DD-r²SCAN gives Sn on C's site next to interstitial H in C (Fd-3m) (net spin 0 μB at charge +1 and 1 μB at charge 0) (remark: the pair isn't bound at some charges; other motions may carry the capture; one vibration describes it poorly; such barriers missed their lab check, and real ones can be far lower) a Marcus activation energy for hole capture by the defect in charge state 0 of 0.47 eV.
r²SCAN+rVV10 predicts that a gain peak (mostly the symmetric C-H stretch of CH3 bonded to C) in the infrared difference spectrum (after less before, reacting groups only, field normal to the surface, 20 cm-1 line width) of the step Si-H* + Hf(NEtMe)4 → Si-Hf(NEtMe)3* + HNEtMe on H:Si0.5Ge0.5(100)-2×1 with both atoms of every dimer singly H-terminated (cell area 1.2 nm²) (remark: not checked against measurements; one random arrangement of the alloy; the product may have lower forms) has a per-cell gain in infrared absorption intensity, given as that of one equally tall line of 25 km/mol.
r²SCAN on HSE06 geometries predicts that a Re substitutional on Si in α-quartz silicon(IV) oxide (charge +2, spin 1/2, about C2 symmetry, nucleus: O with 1 Si at 1.73 Å and 1 Re at 1.77 Å, 1.77 Å from the atom with the most spin, mean of 2 alike) (remark: in a test radical the isotropic part was over 25% off the all-electron value) has a ¹⁷O isotropic hyperfine coupling constant of -12.5 MHz and a ¹⁷O anisotropic hfi parameter (A∥ − a)/2 of -18.2 MHz.
PBEsol on r²SCAN geometries gives dissolved Na in NbAl3 (I4/mmm) (rich limits set by the pure elements or spontaneous vacancies, ignoring other compounds) (remark: the same calculation in r2SCAN missed its lab check; this route is in doubt) an equilibrium E_a for Al-vacancy-assisted diffusion from the ground-state site, Nb-rich of 3.03 eV and an activation energy for Al-vacancy-mediated diffusion at equilibrium under Al-rich conditions, referenced to the most stable site of 4.76 eV.